HSE06 + spin-orbit coupling run on interface of Zn0.4375Cd0.5625Te with MgSe0.25Te0.75, (001) orientation, at the in-plane lattice constant of Zn0.5Cd0.5Te finished: conduction band offset of MgSe0.25Te0.75 with respect to Zn0.4375Cd0.5625Te = 0.546 eV, valence band offset of Zn0.4375Cd0.5625Te with respect to MgSe0.25Te0.75 = 0.797 eV, calculated band gap Eg of Zn0.4375Cd0.5625Te = 1.50 eV, calculated band gap Eg of MgSe0.25Te0.75 = 2.84 eV
HSE06 + spin-orbit coupling run on interface of In0.875Ga0.125As with In0.1875Al0.8125As0.625Sb0.375, (001) orientation, at the in-plane lattice constant of In0.625Al0.375As finished: conduction band offset of In0.1875Al0.8125As0.625Sb0.375 with respect to In0.875Ga0.125As = 1.15 eV, valence band offset of In0.875Ga0.125As with respect to In0.1875Al0.8125As0.625Sb0.375 = 0.0947 eV, calculated band gap Eg of In0.875Ga0.125As = 0.362 eV, calculated band gap Eg of In0.1875Al0.8125As0.625Sb0.375 = 1.60 eV